Simulation summary

formula & case & method & calculated Eg at Γ (81-atom periodic sheet) [eV] \\
\hline
one S atom on free-standing monolayer 1H-MoS2 with O in place of one S of the upper face & where it ends up when dropped from above & HSE06-D3(BJ) on r2SCAN+rVV10 geometries & 2.08 \\